{"compound": "NbPd6Cu5", "space_group": "Cmmm", "method": "r2SCAN", "number of 4d electrons per niobium atom in filled states": 4.0, "DOS-weighted average of E − EF over occupied Nb 4d states [eV]": -3.58, "number of 4d electrons per palladium atom in filled states": 9.3, "DOS-weighted average of E − EF over occupied Pd 4d states [eV]": -3.28, "number of 3d electrons per copper atom in filled states": 9.8, "DOS-weighted average of E − EF over occupied Cu 3d states [eV]": -2.47}